formula; case; theory; remark; result
clean TiN(100); "bis(ethylcyclopentadienyl)ruthenium adsorbed on a full inhibitor layer of 2,2,6,6-tetramethyl-3,5-heptanedione (enol) (bound by Hthd → C11H19O2* + ½ H2; 1.7 per nm²), less one molecule per cell,, 1.78 nm² surface unit cell"; transition-state theory on r2SCAN+rVV10; "not checked against measurements; with estimated vibrations"; "Arrhenius activation energy of molecular desorption (250 °C) 1.28 eV; log10 of the prefactor of molecular desorption in s⁻¹ (250 °C) 18.2; log10 of the rate constant of molecular desorption in s⁻¹ (150 °C) 2.9; log10 of the rate constant of molecular desorption in s⁻¹ (250 °C) 5.9; log10 of the rate constant of molecular desorption in s⁻¹ (350 °C) 7.9"
non-crystalline HfO2 with 6.7 surface OH groups per square nanometer; "H2O adsorbed on a full inhibitor layer of butanoic acid (bound by nPrCOOH + OH* → C4H7O2* + H2O; 5.0 per nm²), 1.19 nm² surface unit cell"; transition-state theory on HSE06-D3(BJ)//r2SCAN+rVV10; "r2SCAN+rVV10 missed its lab check on layers' densities and losses; one patch of a glass that a learned potential made"; "Arrhenius activation energy of molecular desorption (250 °C) 0.65 eV; log10 of the rate constant of molecular desorption in s⁻¹ (150 °C) 8.9; log10 of the rate constant of molecular desorption in s⁻¹ (250 °C) 10.4; log10 of the rate constant of molecular desorption in s⁻¹ (350 °C) 11.4; log10 of the rate constant of molecular desorption in s⁻¹ (450 °C) 12.0"